First-principles data

Within DFT (PBEsol), Nb2Mo3 (#166) is found to have a bulk modulus K of 240 GPa.
Within DFT (PBEsol), B2PSb (#160) (ε_[0001] = +3%, uniaxial) is found to have a bulk modulus K of 116 GPa.
Within PET-OMAD-S (machine-learned potential), wurtzite ZnO (P63mc) (at 12 GPa) is found to have a bulk modulus K of 195 GPa. When ZnO (P63mc) at ambient pressure is measured, the bulk modulus is 144 GPa.
Within DFT (PBEsol), half-Heusler TiPtGe (P = 3 GPa) is found to have a bulk modulus K of 182 GPa.
Within PET-OMAD-S (machine-learned potential), TiTa2NbC4 (#119) is found to have a bulk modulus K of 281 GPa.
Within PET-OMAD-S (machine-learned potential), Ni3RhAl4 (#229) is found to have a bulk modulus K of 166 GPa.
Within DFT (PBEsol), ordered CdS0.5Te0.5 (#156) is found to have a bulk modulus K of 48 GPa.
Within DFT (PBEsol), antifluorite dimagnesium silicide (ε_[001] = +1.5%, uniaxial) is found to have a bulk modulus K of 54 GPa. In the lab, unstrained Mg2Si (Fm-3m) shows a bulk modulus of 57 GPa.